formula, symmetry, theory, average net Bader charge per Zr atom [e], average net Bader charge per Ni atom [e]
ZrNi2, "Cmcm, No. 63", DFT-r2SCAN, 1.55, -0.78